Computed values

compound  symmetry  system  functional  result
MnCoPt6Ni  Fmm2  -  PBEsol  formation energy -0.15 eV per atom
Se₄Ta₅  No. 87  -  GAM  density of states within about 0.2 eV of the Fermi level 0.560 states/eV per atom
Ba₃F₈O₆SrW₂  No. 1  -  r2SCAN0  calculated band gap 6.30 eV
N₂STi₂  No. 36  +1% [001] uniaxial strain  GW (G0W0@r2SCAN)  calculated smallest direct gap 2.773 eV
Mn3Co  P63/mmc  at 2 GPa  PBEsol  density of states within about 0.2 eV of the Fermi level 1.117 states/eV per atom; shear modulus (Hill average) 172.5 GPa; Young's modulus (Hill average) 437.9 GPa; elastic constant C11 534.8 GPa; elastic constant C12 218.5 GPa; elastic constant C13 180.0 GPa
C₄H₁₀N₂O₂  No. 62  -0.8% (100) biaxial strain  r2SCAN+D4  electron effective mass 2.16 electron masses
AsF₃Ge₃O₄  No. 146  under 8 GPa pressure  r2SCAN  volume 13.2 Å³ per atom
CrHf₂N₄Zr  No. 47  -  PBEsol  lowest optical phonon at the zone centre (negative if imaginary) 117.2 cm⁻¹